Calculated properties

zinc blende GaP, substitutional Si impurity at the Ga site complexed with a vacancy on the Ga sublattice, lowest-energy structure taken separately for each charge by DD-r2SCAN (remark: not checked against measurements) -> lowest diagonal component of the elastic dipole tensor in its principal axes, for charge state -1 and a Fermi level at the valence band edge (positive if it swells the crystal) -12.6 eV, middle eigenvalue of the elastic dipole tensor, charge state -1, EF at the valence band maximum (positive for lattice expansion) -6.6 eV, P_max(q = -1, EF = E_VBM), largest eigenvalue of the elastic dipole tensor (positive = expansion) -5.2 eV
decomposition of surface-bound MoF5 to surface-bound MoF4 and F on Mo(110) with 7.1 coadsorbed CH3 per nm², supercell area of 1.12 nm² by harmonic transition-state theory on r2SCAN+rVV10//rev-vdW-DF2 (remark: the same calculation in rev-vdW-DF2 missed its lab check on clean surfaces' barriers; the layer rearranges into a higher form than its reference, and a lower one may exist; the barrier may be too high, as the path starts above the reactants' lowest state; may be too fast, as any rise to the separated fragments isn't counted) -> 200 °C forward rate constant, log10(k/s⁻¹) 6.9, 300 °C forward rate constant, log10(k/s⁻¹) 8.0, 400 °C forward rate constant, log10(k/s⁻¹) 8.7
fluorinated monoclinic HfO2(001), with 7.6 bridging F per nm², surface Hf atom (bonded to 4 O and 2 F, and to Cl of the adsorbate; 1.1 Å below the adsorbate-free surface's top heavy atom) beside intact adsorbed ZrCl4, coverage 0.95 per nm² by r2SCAN ΔSCF on r2SCAN+rVV10 geometries (remark: its lab check passed, but had no case like this; one of several forms of this termination; the surface is metastable, as it has a lower form; its calibration, in a metal, may not carry over; less sure for a transition metal in a compound) -> Hf 4f7/2 BE (vs. E_vac of the adsorbate-free surface, one-point calibration to experiment) 23.01 eV
Si–N bond-breaking step in the wet etching of SiCN (modeled by the Si(CH3)3-NHSiH3 cluster) by aqueous HO2⁻ with retention of the etchant's O–O bond, reactants plus 3 explicit H2O, etchant conc. 1 M, direct non-adduct route by B3LYP-D4/C-PCM (remark: this method missed its lab check; ωB97M-V's Si-N barriers are far below those from measured etch rates) -> free energy difference at 25 °C between the two points that fix the ωB97M-V barrier (upper minus lower) 98.8 kJ mol⁻¹
clean wz-ZnO(10-10) surface, Sn atom (in C6H18N3Sn; bonded to 3 N, and to 2 O of the surface) of the adsorbed product of the step Sn(NMe2)4 → Sn(NMe2)3* + NMe2*, surface concentration Γ = 0.75 nm⁻² by r2SCAN on r2SCAN+rVV10 geometries (remark: the product may have lower forms) -> ground-state Bader charge of Sn 2.20 e, q_Bader(Sn) with the core hole (hole charge included) 2.38 e, screening electrons gained by the adsorbate with the core hole (Bader count, which overstates charge transfer) 0.36
GeSe2 (amorphous), one HCl molecule by rev-vdW-DF2 on r2SCAN+rVV10 geometries (remark: not checked against measurements; a learned potential made the glass; in some cells the gas only turns or shifts at the saddle, or the barrier is only a lower bound for its path, or a lower path may be missing, or the top is approximate, as no saddle converged, or one of the path's saddles is unconfirmed, so the barrier may be too low) -> median Ea for permeation (highest transition state on the easiest route through the glass vs. the free gas, n = 5 cells) 0.50 eV
Al6Re [Cmcm], 0.2 at.% excess Al by PBEsol + transition-state theory with r2SCAN vibrations (remark: the same calculation in r2SCAN missed its lab check on diffusion in compounds; a lower path may exist; may not be converged with the cell's size) -> Arrhenius activation energy of the a-axis mass-transport diffusion coefficient of complete formula units (not a tracer coefficient) at 300 °C 4.19 eV, log10[Df.u. (cm² s⁻¹)] for net mass transport, not tracer diffusion, at 100 °C, ∥ a -57.9, log10[Df.u. (cm² s⁻¹)] for net mass transport, not tracer diffusion, at 300 °C, ∥ a -38.2, log10[Df.u. (cm² s⁻¹)] for net mass transport, not tracer diffusion, at 400 °C, ∥ a -32.7
β-Si3N4(0001) (NH2: 6.0 nm⁻², NH: 6.0 nm⁻²), band of the scissor of NH2 bonded to Ru and Si (one mode per cell) at the reacting site after the step Ru(chd)(CO)3 → Ru(chd)(CO)2* + CO (chd = 1,3-cyclohexadiene), 1.5 nm² surface cell by DFT (PBEsol) (remark: not checked against measurements; the product may have lower forms) -> IR intensity per cell from the dynamic dipole normal to the surface 1.5 km/mol
adsorbed Al(Me-amd) → adsorbed Al + adsorbed Me-amd on a mixed-terminated (Al/Ru) RuAl(110) slab, Me-amd: N,N'-dimethylacetamidinate by rev-vdW-DF2 (remark: DFT didn't follow the whole path) -> aluminum-nitrogen distance in the activated complex (bond being broken) 2.87 Å, magnitude of the imaginary frequency at the transition state in the rigid-slab approximation 123 cm-1, net Bader charge of the adsorbate at the transition state 0.05 e, ZPE(TS) − ZPE(reactant state) -0.04 eV
As dangling bond (backed by two Ga and one As) with O in place of the As near the interface of Al2O3 on As-terminated GaAs(001), interface 2: GaAs(001)/Al2O3, lower GaAs face, As termination, 1.2 Å into GaAs by r2SCAN meta-GGA (remark: one site in one model; the defect moves or rebonds away from this site; the same calculation in HSE06 missed its lab check) -> Et − Ev (+1/-1), GaAs 0.00 eV
bare Cu(111), band of the Mo-Cl stretch of Cl bonded to Mo (one mode per cell) at the reacting site after the step MoO2Cl2 → MoO2Cl* + Cl*, 0.9 nm² cell by DFT (PBEsol) (remark: the product may have lower forms) -> average length of the bonds undergoing the stretching vibration 2.248 Å
amorphous In-Ga-Zn oxide (In:Ga:Zn = 1:3:6), O atom (bonded to 1 Ga and 2 Zn; 3.07 Å from the defect) at interstitial H (charge -1; as H on metal; nearest metals Zn at 1.6 Å, Zn at 1.7 Å, Zn at 2.8 Å, Zn at 2.8 Å and Ga at 2.9 Å) by HSE06 on r2SCAN geometries (remark: such values missed their lab check; a learned potential made the glass; usually not the lowest form at this charge; includes a lasting rearrangement of the glass) -> nuclear quadrupole coupling constant C_Q of ¹⁷O 4.64 MHz
SnF4(001), reaction Sn(NH2)3* + F* + NH3(g) → Sn(NH2)4* + HF(g) at a top Sn atom (originally bonded to 6 F), 1.65 nm² cell by RPBE//r2SCAN+rVV10 (remark: not checked against measurements; a state may be metastable) -> ligand-uptake reaction energy 0.51 eV
hydroxylated rutile SnO2(110) slab, 4.7 terminal OH and 4.7 μ-OH per nm², O atom (in C2H3O2; bonded to C; accepting an H bond from O) of the adsorbed product of the step OH* + AcOH → OAc* + H2O, surface concentration Γ = 0.78 nm⁻² by HSE06 ΔSCF on r2SCAN+rVV10 geometries (remark: its lab check passed, but had no case like this; the product may have lower forms) -> O 1s BE (vs. E_vac of the adsorbate-free surface, one-point calibration to experiment) 537.04 eV, XPS chemical shift of O 1s from the substrate component 1.01 eV
Si–Ge bond scission in aqueous Si(OH)3-GeH3, a molecular model of SiGe, by H2O with the aid of NH3, associative alternative to the lowest reaction path identified, at 1 M etchant with 3 more explicit waters by ωB97M-V/SMD//B3LYP-D4 (remark: this method missed its lab check; ωB97M-V's barriers for Ge and SiGe are far above those from measured etch rates) -> maximum Gibbs energy rise from the reactants or any minimum to a later transition state at 25 °C 59.9 kJ mol⁻¹
lone Cu adatom on stepped Pd(111) at the B step (triangular microfacet) by transition-state theory on r2SCAN+rVV10 with PBEsol's prefactor (remark: this method missed its lab check on barriers; the slab's magnetism may be an artefact) -> Γ_hop per path for step descent at 25 °C 80 s⁻¹, Γ_hop per path for step descent at 100 °C 10000 s⁻¹, Γ_hop per path for step descent at 250 °C 2.6e+06 s⁻¹, Γ_hop per path for step descent at 400 °C 5.5e+07 s⁻¹
near-interface oxygen vacancy in the a-Al2O3/ZnO(11-20) stack, layer: amorphous Al2O3, distance from interface 2: 1.3 Å, bonded atoms: 2 Al + 1 Zn by TASK (remark: one site in one model; one charge is only metastable; a lower structure may be missing; the same calculation in HSE06 missed its lab check) -> Et − Ev (+2/0), ZnO 2.97 eV
amorphous InGaZnO4 with 6.9 OH per nm², band of the umbrella of CH3 bonded to Al (2 modes per cell) at the reacting site after the step O-H* + AlMe3 → O-AlMe2* + CH4, 1.2 nm² cell by rev-vdW-DF2 (remark: not checked against measurements; one small patch, and a learned potential made the glass; the product may have lower forms) -> IR intensity per cell from the dynamic dipole normal to the surface 6.6 km/mol
ZnEt2 adsorbed on GaN(10-10), with one F on each top Ga and one H on each top N, coverage 1.01 per nm², intact by RPBE-D3//r2SCAN+rVV10 (remark: not checked against measurements) -> adsorption energy, defined as E(adsorbate/surface) − E(surface) − E(free adsorbate) -0.68 eV
W [Pm-3n], interstitial S, most stable site, S next to 5 W by r2SCAN meta-GGA -> minimum S-W distance 2.21 Å, distance between the S atom and the closest W site of the perfect lattice 1.79 Å
amorphous In-Ga-O with In:Ga = 1:2, O atom (bonded to 1 In and 2 Ga; 2.58 Å from the defect) at an O vacancy (charge +2; the missing O was bonded to 2 Ga; nearest metals Ga at 2.2 Å, Ga at 2.7 Å, Ga at 2.9 Å, In at 3.4 Å and In at 3.5 Å) by LAK on r2SCAN geometries (remark: such values missed their lab check; a learned potential made the glass) -> nuclear quadrupole coupling constant C_Q of ¹⁷O 4.95 MHz
a CuInP2S6-type monolayer of CuBiP2Se6, in a form with no polar shift, on the polar form's lattice by r2SCAN meta-GGA (remark: not checked against measurements) -> energy relative to the polar phase 153.48 meV per 10-atom cell
amorphous 2:3:1 indium-gallium-zinc oxide, O atom (bonded to 2 Ga and 2 Zn; 3.15 Å from the defect) at interstitial H (charge -1; as a hydroxyl; nearest metals In at 2.6 Å, Ga at 2.6 Å, In at 2.7 Å, Ga at 2.8 Å and In at 2.8 Å) by LAK on r2SCAN geometries (remark: such values missed their lab check; a learned potential made the glass; metals trap two of the electrons, and in HSE06 such forms are almost never as stable as charge +1; includes a lasting rearrangement of the glass) -> nuclear quadrupole coupling constant C_Q of ¹⁷O 3.25 MHz
amorphous Ga-Zn-O with Ga:Zn = 5:1, O atom (bonded to 2 Ga and 1 Zn; 2.68 Å from the defect) at an O vacancy (charge 0; the missing O was bonded to 3 Ga; nearest metals Ga at 1.6 Å, Ga at 1.7 Å, Ga at 2.3 Å, Ga at 3.2 Å and Ga at 3.3 Å) by r2SCAN meta-GGA (remark: not checked against measurements; a learned potential made the glass; includes a lasting rearrangement of the glass; with the core hole its sign may differ) -> initial-state ΔBE(O 1s) vs. the O mean in the defect-free film 0.13 eV, defect-induced initial-state shift in the O 1s binding energy of the same atom 0.08 eV